{"compound": "Ru", "space_group": "P63/mmc", "system": "cleavage through a sheet of Cu on Ru sites in the (0001) plane, 15.79 Cu per nm² or 1 per primitive cell of the plane, neutral cell, cut between atomic planes 2.13 Å apart", "method": "PBEsol on rescaled r²SCAN geometries", "remark": "not checked against measurements", "change in unrelaxed cleavage energy per Cu atom with respect to the pristine crystal [eV]": -0.81, "critical stress σc for rigid cleavage, estimated at the r²SCAN peak-stress opening [GPa]": 28.3, "estimated change in peak cohesive stress (σ_max − σ_max,pure)/σ_max,pure at the r2SCAN peak-traction opening [%]": -31.3}